DFT results

Within r2SCAN with half a core hole, an O atom (of a hydroxyl; neighbours Zn at 2.00 Å (which has 4 O), In at 2.17 Å (6 O), In at 2.24 Å (6 O); H at 1.020 Å; 1.02 Å from the defect) at interstitial H (charge +1; as a hydroxyl; nearest metals Zn at 2.3 Å, Zn at 2.4 Å, In at 2.4 Å, Zn at 2.4 Å and In at 2.8 Å) in amorphous In-Zn oxide (In:Zn = 1:2) (1 eV broadening, energy scale calibrated to ZnO's measured peak) (remark: not checked against measurements; a learned potential made the glass) is found to have an O K-edge XAS peak cross-section (1st of 2 peaks) of 0.73 Mb and a peak absorption cross section at the oxygen K edge (2nd peak out of 2) of 1.54 Mb.
Within LAK with a full core hole on r2SCAN geometries, an O atom (neighbours Ga at 1.95 Å (which has 5 O), Ga at 2.10 Å (5 O), In at 2.14 Å (5 O), In at 2.17 Å (6 O); 2.45 Å from the defect) at an O vacancy (charge 0; the missing O was bonded to 1 In, 2 Ga and 1 Zn; nearest metals Ga at 1.5 Å, Zn at 1.7 Å, Ga at 2.3 Å, In at 2.3 Å and Ga at 3.5 Å) in amorphous indium gallium zinc oxide with an atomic ratio of In:Ga:Zn = 1:4:1 (1 eV broadening, energies calibrated against the measured ZnO peak) (remark: not checked against measurements; a learned potential made the glass) is found to have an O K-edge XAS peak cross-section (1st of 4 peaks) of 1.11 Mb, a peak absorption cross section at the oxygen K edge (2nd peak out of 4) of 0.62 Mb, a peak absorption cross section σ_peak at the oxygen K edge (3rd peak out of 4) of 0.75 Mb and a photoabsorption cross-section σ at O K-edge peak 4 of 4 of 0.45 Mb.
An O atom (neighbours Ga at 1.84 Å (which has 5 O), Ga at 1.87 Å (5 O), In at 2.09 Å (4 O)) in low-density non-crystalline InGaZnO4 (mass density 4.75 g/cm³) (defect-free, melt-quenched sample 7, broadened by 1 eV, energy scale aligned to the experimental peak of ZnO) was studied in r2SCAN with half a core hole (remark: not checked against measurements; a learned potential made the glass), where its O K-edge XAS peak cross-section (1st of 3 peaks) equals 1.15 Mb, its peak absorption cross section at the oxygen K edge (2nd peak out of 3) equals 0.85 Mb and its peak absorption cross section σ_peak at the oxygen K edge (3rd peak out of 3) equals 0.66 Mb.
An O atom (neighbours Zn at 1.91 Å (which has 4 O), Zn at 1.95 Å (4 O), Zn at 1.99 Å (4 O), Zn at 2.05 Å (4 O)) in gallium zinc oxide (amorphous, 1 Ga per 5 Zn) (defect-free, melt-quenched sample 7, broadened by 1 eV, energy scale aligned to the experimental peak of ZnO) was studied in LAK with a full core hole on r2SCAN geometries (remark: not checked against measurements; a learned potential made the glass), where its O K-edge XAS peak cross-section (1st of 3 peaks) equals 1.09 Mb, its peak absorption cross section at the oxygen K edge (2nd peak out of 3) equals 0.91 Mb and its peak absorption cross section σ_peak at the oxygen K edge (3rd peak out of 3) equals 0.42 Mb.
An O atom (of a hydroxyl; neighbours Zn at 2.03 Å (which has 5 O), In at 2.27 Å (6 O), In at 2.36 Å (5 O); H at 0.984 Å; 0.98 Å from the defect) at interstitial H (charge +1; as a hydroxyl; nearest metals Zn at 2.5 Å, Zn at 2.6 Å, Zn at 2.6 Å, In at 2.6 Å and In at 2.8 Å) in indium zinc oxide (amorphous, 1 In per 1 Zn) (1 eV broadening, energies calibrated against the measured ZnO peak) was studied in LAK with a full core hole on r2SCAN geometries (remark: not checked against measurements; a learned potential made the glass), where its O K-edge XAS peak cross-section (1st of 4 peaks) equals 0.89 Mb, its peak absorption cross section at the oxygen K edge (2nd peak out of 4) equals 0.97 Mb, its peak absorption cross section σ_peak at the oxygen K edge (3rd peak out of 4) equals 1.06 Mb and its photoabsorption cross-section σ at O K-edge peak 4 of 4 equals 0.41 Mb.
An O atom (of a hydroxyl; neighbours Ga at 1.92 Å (which has 5 O), In at 2.18 Å (5 O); H at 0.980 Å; 0.98 Å from the defect) at interstitial H (charge +1; as a hydroxyl; nearest metals Ga at 2.5 Å, In at 2.6 Å, Zn at 2.7 Å, Ga at 2.9 Å and Ga at 3.3 Å) in amorphous In-Ga-Zn oxide (In:Ga:Zn = 1:3:2) (1 eV broadening, energy scale calibrated to ZnO's measured peak) was studied in r2SCAN with half a core hole (remark: not checked against measurements; a learned potential made the glass), where its O K-edge XAS peak cross-section (1st of 2 peaks) equals 0.93 Mb and its peak absorption cross section at the oxygen K edge (2nd peak out of 2) equals 1.25 Mb.
Within r2SCAN with a full core hole, an O atom (neighbours In at 2.00 Å (which has 5 O), In at 2.07 Å (5 O), In at 2.12 Å (5 O)) in amorphous In2O3 (defect-free, quenched sample 5, 1 eV broadening, energy scale calibrated to ZnO's measured peak) (remark: not checked against measurements; a learned potential made the glass) is found to have an O K-edge XAS peak cross-section (1st of 4 peaks) of 1.04 Mb, a peak absorption cross section at the oxygen K edge (2nd peak out of 4) of 0.56 Mb, a peak absorption cross section σ_peak at the oxygen K edge (3rd peak out of 4) of 0.76 Mb and a photoabsorption cross-section σ at O K-edge peak 4 of 4 of 0.40 Mb.
Within r2SCAN with half a core hole, an O atom (neighbours In at 2.01 Å (which has 5 O), In at 2.11 Å (5 O), In at 2.19 Å (5 O); 2.63 Å from the defect) at an O vacancy (charge +2; the missing O was bonded to 3 In and 1 Ga; nearest metals In at 2.3 Å, In at 2.4 Å, Ga at 2.4 Å, In at 2.5 Å and Ga at 3.7 Å) in amorphous In-Ga-Zn oxide (In:Ga:Zn = 3:2:1) (1 eV broadening, energy scale calibrated to ZnO's measured peak) (remark: not checked against measurements; a learned potential made the glass) is found to have an O K-edge XAS peak cross-section (1st of 2 peaks) of 0.98 Mb and a peak absorption cross section at the oxygen K edge (2nd peak out of 2) of 0.85 Mb.
Within r2SCAN with a full core hole, an O atom (of a hydroxyl; neighbours Ga at 1.88 Å (which has 4 O), In at 2.15 Å (6 O); H at 0.975 Å; 0.98 Å from the defect) at interstitial H (charge +1; as a hydroxyl; nearest metals Ga at 2.4 Å, Ga at 2.6 Å, In at 2.7 Å, Ga at 2.8 Å and Ga at 3.0 Å) in amorphous indium gallium zinc oxide with an atomic ratio of In:Ga:Zn = 2:3:1 (1 eV broadening, energies calibrated against the measured ZnO peak) (remark: not checked against measurements; a learned potential made the glass) is found to have a height of the only peak in the O K-edge absorption cross-section of 1.42 Mb.
An O atom (neighbours Ga at 1.87 Å (which has 4 O), Ga at 1.88 Å (5 O), Ga at 1.89 Å (4 O); 2.45 Å from the defect) at an O vacancy (charge 0; the missing O was bonded to 2 Ga and 1 Zn; nearest metals Ga at 1.3 Å, Zn at 1.8 Å, Ga at 2.4 Å, Ga at 2.9 Å and Zn at 3.5 Å) in amorphous Ga-Zn oxide (Ga:Zn = 5:1) (1 eV broadening, energy scale calibrated to ZnO's measured peak) was studied in r2SCAN with a full core hole (remark: not checked against measurements; a learned potential made the glass), where its O K-edge XAS peak cross-section (1st of 2 peaks) equals 1.42 Mb and its peak absorption cross section at the oxygen K edge (2nd peak out of 2) equals 0.80 Mb.
An O atom (neighbours Ga at 1.83 Å (which has 4 O), Zn at 1.93 Å (4 O), In at 2.16 Å (5 O)) in amorphous indium gallium zinc oxide with an atomic ratio of In:Ga:Zn = 3:1:1 (defect-free, melt-quenched sample 6, broadened by 1 eV, energy scale aligned to the experimental peak of ZnO) was studied in r2SCAN with a full core hole (remark: not checked against measurements; a learned potential made the glass), where its O K-edge XAS peak cross-section (1st of 2 peaks) equals 0.93 Mb and its peak absorption cross section at the oxygen K edge (2nd peak out of 2) equals 0.94 Mb.
An O atom (neighbours Ga at 1.94 Å (which has 4 O), In at 2.17 Å (5 O), In at 2.18 Å (6 O), In at 2.24 Å (6 O)) in indium gallium oxide (amorphous, 2 In per 1 Ga) (1 eV broadening applied, energies calibrated with the experimental ZnO peak, for defect-free quenched realization 5 after reorganising to a lower-energy structure) was studied in r2SCAN with half a core hole (remark: not checked against measurements; a learned potential made the glass), where its O K-edge XAS peak cross-section (1st of 3 peaks) equals 1.58 Mb, its peak absorption cross section at the oxygen K edge (2nd peak out of 3) equals 0.84 Mb and its peak absorption cross section σ_peak at the oxygen K edge (3rd peak out of 3) equals 0.48 Mb.
Within r2SCAN with a full core hole, an O atom (neighbours Zn at 1.96 Å (which has 4 O), Zn at 1.97 Å (4 O), In at 2.18 Å (6 O), In at 2.23 Å (5 O)) in amorphous indium gallium zinc oxide with an atomic ratio of In:Ga:Zn = 2:2:1 (defect-free, melt-quenched sample 5, broadened by 1 eV, energy scale aligned to the experimental peak of ZnO) (remark: not checked against measurements; a learned potential made the glass) is found to have an O K-edge XAS peak cross-section (1st of 2 peaks) of 0.97 Mb and a peak absorption cross section at the oxygen K edge (2nd peak out of 2) of 0.92 Mb.
An O atom (neighbours Ga at 1.97 Å (which has 5 O), In at 2.15 Å (5 O), Ga at 2.15 Å (6 O), In at 2.28 Å (6 O)) in indium gallium oxide (amorphous, 1 In per 2 Ga) (defect-free, melt-quenched sample 1, broadened by 1 eV, energy scale aligned to the experimental peak of ZnO) was studied in r2SCAN with half a core hole (remark: not checked against measurements; a learned potential made the glass), where its O K-edge XAS peak cross-section (1st of 4 peaks) equals 1.06 Mb, its peak absorption cross section at the oxygen K edge (2nd peak out of 4) equals 1.13 Mb, its peak absorption cross section σ_peak at the oxygen K edge (3rd peak out of 4) equals 0.86 Mb and its photoabsorption cross-section σ at O K-edge peak 4 of 4 equals 0.68 Mb.
Within r2SCAN with a full core hole, an O atom (neighbours Ga at 1.82 Å (which has 4 O), Ga at 1.83 Å (4 O), Zn at 1.93 Å (4 O)) in gallium zinc oxide (amorphous, 1 Ga per 1 Zn) (defect-free, melt-quenched sample 5, broadened by 1 eV, energy scale aligned to the experimental peak of ZnO) (remark: not checked against measurements; a learned potential made the glass) is found to have an O K-edge XAS peak cross-section (1st of 2 peaks) of 1.23 Mb and a peak absorption cross section at the oxygen K edge (2nd peak out of 2) of 1.15 Mb.
An O atom (neighbours Ga at 1.88 Å (which has 4 O), Zn at 2.00 Å (4 O), Zn at 2.04 Å (4 O), Zn at 2.10 Å (4 O)) in amorphous In-Ga-Zn oxide (In:Ga:Zn = 1:3:6) (defect-free, quenched sample 7, 1 eV broadening, energy scale calibrated to ZnO's measured peak) was studied in r2SCAN with a full core hole (remark: not checked against measurements; a learned potential made the glass), where its O K-edge XAS peak cross-section (1st of 2 peaks) equals 1.12 Mb and its peak absorption cross section at the oxygen K edge (2nd peak out of 2) equals 1.23 Mb.
Within r2SCAN with a full core hole, an O atom (neighbours Ga at 1.92 Å (which has 5 O), Zn at 2.07 Å (4 O), In at 2.12 Å (4 O), Zn at 2.25 Å (5 O); 3.31 Å from the defect) at an O vacancy (charge 0; the missing O was bonded to 3 In; nearest metals In at 1.9 Å, In at 1.9 Å, In at 2.3 Å, Zn at 3.5 Å and Zn at 3.5 Å) in amorphous indium gallium zinc oxide with an atomic ratio of In:Ga:Zn = 3:1:2 (1 eV broadening, energies calibrated against the measured ZnO peak) (remark: not checked against measurements; a learned potential made the glass) is found to have an O K-edge XAS peak cross-section (1st of 4 peaks) of 0.37 Mb, a peak absorption cross section at the oxygen K edge (2nd peak out of 4) of 1.33 Mb, a peak absorption cross section σ_peak at the oxygen K edge (3rd peak out of 4) of 0.67 Mb and a photoabsorption cross-section σ at O K-edge peak 4 of 4 of 0.33 Mb.
An O atom (of a hydroxyl; neighbours Ga at 1.91 Å (which has 4 O), Ga at 1.95 Å (5 O); H at 0.992 Å; 0.99 Å from the defect) at interstitial H (charge +1; as a hydroxyl; nearest metals Ga at 2.3 Å, Ga at 2.5 Å, Ga at 2.6 Å, Ga at 2.7 Å and Ga at 2.9 Å) in amorphous In-Ga oxide (In:Ga = 1:5) (1 eV broadening, energy scale calibrated to ZnO's measured peak) was studied in LAK with a full core hole on r2SCAN geometries (remark: not checked against measurements; a learned potential made the glass), where its O K-edge XAS peak cross-section (1st of 3 peaks) equals 1.29 Mb, its peak absorption cross section at the oxygen K edge (2nd peak out of 3) equals 1.02 Mb and its peak absorption cross section σ_peak at the oxygen K edge (3rd peak out of 3) equals 0.91 Mb.
Within r2SCAN with a full core hole, an O atom (neighbours Ga at 1.85 Å (which has 4 O), Zn at 2.02 Å (4 O), Zn at 2.03 Å (4 O), Zn at 2.20 Å (4 O); 2.89 Å from the defect) at an O vacancy (charge 0; the missing O was bonded to 2 Ga and 1 Zn; nearest metals Ga at 1.5 Å, Ga at 1.6 Å, Zn at 2.0 Å, Zn at 2.7 Å and Zn at 3.6 Å) in gallium zinc oxide (amorphous, 1 Ga per 2 Zn) (1 eV broadening, energies calibrated against the measured ZnO peak) (remark: not checked against measurements; a learned potential made the glass) is found to have an O K-edge XAS peak cross-section (1st of 3 peaks) of 0.99 Mb, a peak absorption cross section at the oxygen K edge (2nd peak out of 3) of 0.90 Mb and a peak absorption cross section σ_peak at the oxygen K edge (3rd peak out of 3) of 0.52 Mb.
An O atom (neighbours Ga at 1.83 Å (which has 4 O), In at 2.06 Å (5 O), In at 2.11 Å (5 O); 2.66 Å from the defect) at an O vacancy (charge +2; the missing O was bonded to 2 In and 1 Ga; nearest metals In at 2.3 Å, Ga at 2.6 Å, In at 2.8 Å, Zn at 3.0 Å and In at 3.8 Å) in amorphous In-Ga-Zn oxide (In:Ga:Zn = 4:1:1) (1 eV broadening, energy scale calibrated to ZnO's measured peak) was studied in r2SCAN with a full core hole (remark: not checked against measurements; a learned potential made the glass), where its O K-edge XAS peak cross-section (1st of 3 peaks) equals 1.00 Mb, its peak absorption cross section at the oxygen K edge (2nd peak out of 3) equals 0.74 Mb and its peak absorption cross section σ_peak at the oxygen K edge (3rd peak out of 3) equals 0.87 Mb.
Within r2SCAN with a full core hole, an O atom (neighbours Ga at 1.91 Å (which has 3 O), Zn at 2.11 Å (4 O), In at 2.12 Å (5 O), In at 2.31 Å (6 O); 2.36 Å from the defect) at an O vacancy (charge 0; the missing O was bonded to 1 In, 1 Ga and 1 Zn; nearest metals Ga at 1.4 Å, In at 1.8 Å, Zn at 2.4 Å, Zn at 3.2 Å and Zn at 3.3 Å) in amorphous In-Ga-Zn oxide (In:Ga:Zn = 1:1:2) (1 eV broadening, energy scale calibrated to ZnO's measured peak) (remark: not checked against measurements; a learned potential made the glass) is found to have an O K-edge XAS peak cross-section (1st of 3 peaks) of 0.77 Mb, a peak absorption cross section at the oxygen K edge (2nd peak out of 3) of 1.03 Mb and a peak absorption cross section σ_peak at the oxygen K edge (3rd peak out of 3) of 0.87 Mb.
Within LAK with a full core hole on r2SCAN geometries, an O atom (neighbours Ga at 1.84 Å (which has 4 O), Ga at 1.86 Å (4 O), Zn at 1.96 Å (4 O)) in amorphous Ga-Zn oxide (Ga:Zn = 2:1) (defect-free, quenched sample 5, 1 eV broadening, energy scale calibrated to ZnO's measured peak) (remark: not checked against measurements; a learned potential made the glass) is found to have an O K-edge XAS peak cross-section (1st of 2 peaks) of 1.05 Mb and a peak absorption cross section at the oxygen K edge (2nd peak out of 2) of 1.07 Mb.
An O atom (neighbours In at 2.07 Å (which has 5 O), In at 2.08 Å (5 O), In at 2.09 Å (5 O)) in amorphous indium gallium zinc oxide with an atomic ratio of In:Ga:Zn = 2:1:2 (defect-free, melt-quenched sample 5, broadened by 1 eV, energy scale aligned to the experimental peak of ZnO) was studied in LAK with a full core hole on r2SCAN geometries (remark: not checked against measurements; a learned potential made the glass), where its O K-edge XAS peak cross-section (1st of 4 peaks) equals 0.96 Mb, its peak absorption cross section at the oxygen K edge (2nd peak out of 4) equals 0.71 Mb, its peak absorption cross section σ_peak at the oxygen K edge (3rd peak out of 4) equals 0.49 Mb and its photoabsorption cross-section σ at O K-edge peak 4 of 4 equals 0.53 Mb.
An O atom (of a hydroxyl; neighbours Ga at 1.88 Å (which has 4 O), Ga at 1.92 Å (5 O); H at 0.981 Å; 0.98 Å from the defect) at interstitial H (charge +1; as a hydroxyl; nearest metals Ga at 2.4 Å, Ga at 2.6 Å, Ga at 2.8 Å, In at 3.1 Å and Zn at 3.1 Å) in amorphous indium gallium zinc oxide with an atomic ratio of In:Ga:Zn = 2:1:1 (1 eV broadening, energies calibrated against the measured ZnO peak) was studied in LAK with a full core hole on r2SCAN geometries (remark: not checked against measurements; a learned potential made the glass), where its O K-edge XAS peak cross-section (1st of 2 peaks) equals 1.57 Mb and its peak absorption cross section at the oxygen K edge (2nd peak out of 2) equals 0.67 Mb.
An O atom (neighbours Ga at 1.86 Å (which has 5 O), In at 2.07 Å (4 O), In at 2.16 Å (5 O); 2.78 Å from the defect) at an O vacancy (charge 0; the missing O was bonded to 3 In and 1 Ga; nearest metals Ga at 1.6 Å, In at 2.1 Å, In at 2.3 Å, In at 2.6 Å and In at 3.2 Å) in indium gallium oxide (amorphous, 1 In per 1 Ga) (1 eV broadening, energies calibrated against the measured ZnO peak) was studied in LAK with a full core hole on r2SCAN geometries (remark: not checked against measurements; a learned potential made the glass), where its O K-edge XAS peak cross-section (1st of 2 peaks) equals 0.87 Mb and its peak absorption cross section at the oxygen K edge (2nd peak out of 2) equals 0.83 Mb.
An O atom (neighbours Ga at 1.80 Å (which has 4 O), Ga at 1.83 Å (4 O), Zn at 1.94 Å (4 O)) in amorphous indium gallium zinc oxide with an atomic ratio of In:Ga:Zn = 1:2:1 (defect-free, melt-quenched sample 5, broadened by 1 eV, energy scale aligned to the experimental peak of ZnO) was studied in r2SCAN with a full core hole (remark: not checked against measurements; a learned potential made the glass), where its O K-edge XAS peak cross-section (1st of 2 peaks) equals 1.11 Mb and its peak absorption cross section at the oxygen K edge (2nd peak out of 2) equals 0.54 Mb.
An O atom (neighbours Ga at 1.90 Å (which has 5 O), Ga at 1.90 Å (5 O), Ga at 1.95 Å (6 O)) in am-Ga2O3 (defect-free, melt-quenched sample 8, broadened by 1 eV, energy scale aligned to the experimental peak of ZnO) was studied in r2SCAN with a full core hole (remark: not checked against measurements; a learned potential made the glass), where its O K-edge XAS peak cross-section (1st of 4 peaks) equals 1.17 Mb, its peak absorption cross section at the oxygen K edge (2nd peak out of 4) equals 0.56 Mb, its peak absorption cross section σ_peak at the oxygen K edge (3rd peak out of 4) equals 0.88 Mb and its photoabsorption cross-section σ at O K-edge peak 4 of 4 equals 0.54 Mb.
Within LAK with a full core hole on r2SCAN geometries, an O atom (neighbours Ga at 1.92 Å (which has 4 O), In at 2.03 Å (4 O), In at 2.11 Å (5 O), Zn at 2.38 Å (5 O)) in amorphous indium gallium zinc oxide with an atomic ratio of In:Ga:Zn = 4:2:3 (defect-free, melt-quenched sample 6, broadened by 1 eV, energy scale aligned to the experimental peak of ZnO) (remark: not checked against measurements; a learned potential made the glass) is found to have an O K-edge XAS peak cross-section (1st of 3 peaks) of 0.70 Mb, a peak absorption cross section at the oxygen K edge (2nd peak out of 3) of 0.92 Mb and a peak absorption cross section σ_peak at the oxygen K edge (3rd peak out of 3) of 0.30 Mb.
Within r2SCAN with a full core hole, an O atom (neighbours Ga at 2.01 Å (which has 4 O), Ga at 2.01 Å (4 O), Zn at 2.06 Å (4 O), Zn at 2.14 Å (4 O); 2.21 Å from the defect) at an O vacancy (charge +2; the missing O was bonded to 1 In, 1 Ga and 2 Zn; nearest metals Zn at 2.1 Å, Zn at 2.2 Å, In at 2.4 Å, Ga at 2.5 Å and In at 3.0 Å) in amorphous indium gallium zinc oxide with an atomic ratio of In:Ga:Zn = 2:1:3 (1 eV broadening, energies calibrated against the measured ZnO peak) (remark: not checked against measurements; a learned potential made the glass) is found to have a height of the only peak in the O K-edge absorption cross-section of 1.83 Mb.